Calculated properties

SrSn (space group Pnma) | r²SCAN | states at Fermi level with spin-orbit coupling: 0.32 per eV per atom